First-principles data

m-ZrO$_{2}$(-111) carrying 2.3 terminal OH/nm², 2.3 bridging OH/nm² and 2.3 H$_{2}$O/nm², reaction O-H* + ZrCp(NMe2)3 → O-Zr(C5H5)(NMe2)2* + HNMe2 (first ligand exchange), 1.33 nm² slab cell by ωB97M-V//r2SCAN+rVV10 (remark: not checked against measurements; includes a rearrangement after desorption) -> desorption energy of the gaseous product -0.29 eV
Si(100)-(2×1), with one F on each dimer atom, etch step (*Si)2(*SiF)SiF → the surface without it + SiF2(g) (SiF2 leaving, with its neighbour's F; doped with P; P in place of a subsurface Si, two bonds from the site), 1.18 nm² cell by HSE06-D3(BJ)//r2SCAN+rVV10 (remark: r2SCAN+rVV10 missed its lab check on desorption; for the first to leave a perfect terrace; for very heavy doping, and the dopant's effect is uncertain by about 0.1 eV; its electronic state is in doubt) -> desorption energy of the gaseous product 0.33 eV
α-quartz SiO$_{2}$ (10-10) slab, vicinal silanol coverage 7.6 nm⁻², etch step (*O)SiF3 + HF(g) → *OH + SiF4(g) (HF breaking the last Si-O back bond, with a neighbouring group of the surface as the proton's relay; once the site has reacted with 2 HF), periodic slab with a lateral area of 1.31 nm² by HSE06-D3(BJ)//r2SCAN+rVV10 (remark: not checked against measurements; a better way to the gas may need less; other bonds change too) -> desorption energy of the gaseous product 0.32 eV
Si0.5Ge0.5(100)-(2×1), with one Cl on each dimer atom, etch step (*Ge)SiCl3 + Cl(g) → *Ge• + SiCl4(g) (Cl• breaking the last Si-Ge back bond, from the Si side; once the site has reacted with 2 Cl2), at a site where one Si atom starts bonded to Cl at 2.07, Cl at 2.07, Cl at 2.09, Cl at 2.68, Ge at 2.55 Å, 1.22 nm² cell by HSE06-D3(BJ)//r2SCAN+rVV10 with a ωB97M-V cluster correction (remark: not checked against measurements; includes the strain of a crowded layer; one random arrangement of the alloy; other bonds change too) -> desorption energy of the gaseous product 0.38 eV
bare ZrN(100), etch step *Zr + *NH2 + HCl(g) → *Zr-Cl + NH3(g) (HCl turning NH2 into NH3; once the site has reacted with 2 HCl), 1.36 nm² cell by RPBE//r2SCAN+rVV10 (remark: not checked against measurements; a better way to the gas may need less) -> desorption energy of the gaseous product 0.96 eV
W(110) with a terrace Cl coverage of 5.3 nm⁻², etch step *WOCl2 + *Cl → WOCl3(g) (the W is an adatom, and takes Cl from the terrace), lateral cell area of 1.13 nm² by RPBE//r2SCAN+rVV10 (remark: not checked against measurements; the open-shell product is less sure) -> desorption energy of the gaseous product 2.59 eV
otherwise clean AlN(10-10) surface, reaction NH2* + H* → NH* + H2(g) (elimination from an adsorbed fragment; the group's H leaves with the other site's H) at two bonded surface atoms (Al-NH2 and N-H), 1.23 nm² slab cell by rev-vdW-DF2//r2SCAN+rVV10 (remark: not checked against measurements; other bonds change too; the path's product lies well above the lowest; the surface rearranged as it relaxed) -> desorption energy of the gaseous product 0.09 eV
a-AlOF, ligand transfer F* + SiBr4 → Br* + SiFBr3, which hands Br to a top Al atom (originally bonded to 4 F and 2 O), lateral cell area of 1.39 nm² by RPBE//r2SCAN+rVV10 (remark: not checked against measurements; includes a rearrangement after desorption; one site of one small amorphous model; the starting site has a lower form) -> desorption energy of the gaseous product -1.34 eV
alpha-AlF$_{3}$ (01-12), 5-fold coordinated site, ligand transfer F* + SiHCl(CH3)2 → H* + SiFCl(CH3)2, which hands H to a top Al atom (originally bonded to 5 F), lateral cell area of 1.92 nm² by rev-vdW-DF2//r2SCAN+rVV10 (remark: not checked against measurements; includes a rearrangement after desorption) -> desorption energy of the gaseous product -0.19 eV
H-terminated InP(001)-(2×2), reaction Zn(CH3)2(g) + H* → ZnCH3* + CH4(g) (exchange with a surface group; the molecule's C atom bonds to the surface group's H atom, and the rest of the molecule stays on the surface) at a surface P atom, a single H on every dimer, surface cell of 1.39 nm² by r2SCAN+rVV10 (remark: not checked against measurements) -> desorption energy of the gaseous product 0.14 eV
Ge(111), with one H on each top Ge atom, etch step (*Ge)GeCl3 + Cl(g) → *Ge• + GeCl4(g) (Cl• breaking the last Ge-Ge back bond; once the site has reacted with 2 HCl), 1.25 nm² cell by r2SCAN+rVV10 (remark: not checked against measurements; its electronic state is in doubt) -> desorption energy of the gaseous product 0.37 eV
clean (111) surface of Al, reaction F* + BF2* → BF3 (ligand's removal by a reducing agent's fragment; following BF3 → BF2* + F*; the grafted B is bonded to one Al of the surface), 1.10 nm² slab cell by RPBE//r2SCAN+rVV10 (remark: not checked against measurements; includes a rearrangement after desorption) -> desorption energy of the gaseous product -0.64 eV
β-Si3N4(10-10) with 4.5 NH2 and 4.5 NH per nm², etch step (*N)3SiF + HF(g) + NH3(g) → (*N)2SiF2 + *NH + NH3(g) (HF breaking the Si-N back bond, with NH3 as the proton's relay), 1.32 nm² cell by r2SCAN+rVV10 (remark: not checked against measurements; a better way to the gas may need less) -> desorption energy of the gaseous product 0.45 eV
bare (0001) face of hexagonal-phase La$_{2}$O$_{3}$, etch step *OH + *OH → *O + H2O(g) (H2O forming from OH and a neighbouring OH; once the site has reacted with 2 HBr), periodic slab with a lateral area of 1.20 nm² by HSE06-D3(BJ)//r2SCAN+rVV10 (remark: not checked against measurements; includes a rearrangement after desorption; the product is barely a minimum) -> desorption energy of the gaseous product 0.47 eV
amorphous Ta$_{2}$O$_{5}$ surface bearing 4.7 OH per square nanometer, etch step *Ta + *OH + HF(g) → *Ta-F + H2O(g) (HF turning OH into H2O), initial Ta coordination: O at 1.90, O at 1.90, O at 1.90, O at 2.04, O at 2.09, O at 2.10 Å, lateral cell area 1.27 nm² by RPBE//r2SCAN+rVV10 (remark: not checked against measurements; a better way to the gas may need less; one patch of a glass that a learned potential made; the surface is metastable, as it has a lower form) -> desorption energy of the gaseous product 0.56 eV
unpassivated IrO$_{2}$(110) surface, etch step *Ir + *OH + HBr(g) → *Ir-Br + H2O(g) (HBr turning OH into H2O; once the site has reacted with 1 HBr), lateral cell area of 1.20 nm² by RPBE//r2SCAN+rVV10 (remark: not checked against measurements; a better way to the gas may need less) -> desorption energy of the gaseous product 1.49 eV
NiCl$_{2}$(10-14) slab, ligand transfer Cl* + SiI(CH3)3 → I* + SiCl(CH3)3, which hands I to a top Ni atom (originally bonded to 5 Cl), lateral cell area of 1.44 nm² by HSE06-D3(BJ)//r2SCAN+rVV10 (remark: not checked against measurements; includes a rearrangement after desorption) -> desorption energy of the gaseous product -0.09 eV
hydroxylated α-phase Al$_{2}$O$_{3}$(0001) at 15.3 bridging OH per nm², reaction O-H* + As(NMe2)3 → O-As(NMe2)2* + HNMe2 (first ligand exchange), periodic cell with a 1.37 nm² cross section by rev-vdW-DF2//r2SCAN+rVV10 (remark: not checked against measurements; includes a rearrangement after desorption) -> desorption energy of the gaseous product -0.73 eV